* formation of PtO(CH3)2(CO)2 and N2 from Pt(CH3)2(CO)2 and N2O by gas-phase O-atom transfer: PBE0-D3(BJ)//ωB97X-D3(BJ) (remark: the same calculation in ωB97M-V missed its lab check on transition metals' reaction enthalpies; a species has a lower, rearranged form) reaction enthalpy at 298 K 93.2 kJ/mol
* the gas-phase protolysis Sn(CH3)(OH)3 + H2O → Sn(OH)4 + CH4: CCSD(T)//ωB97X-D3(BJ) reaction enthalpy at 298 K -27.7 kJ/mol